amorphous In-Ga-Zn-O (In:Ga:Zn = 2:1:3), O atom (bonded to 1 In, 1 Ga and 1 Zn; 3.76 Å from the defect) at interstitial H (charge +1; as a hydroxyl; nearest metals Zn at 2.4 Å, In at 2.7 Å, In at 2.7 Å, Zn at 2.9 Å and Zn at 3.0 Å); r2SCAN meta-GGA (remark: not checked against measurements; a learned potential made the glass; without the cell's charged background, about 0.2 eV higher per unit of positive charge; with the core hole its sign may differ); initial-state ΔBE(O 1s) vs. the O mean in the defect-free film 0.22 eV; initial-state ΔBE(O 1s) vs. the same atom without the defect 0.27 eV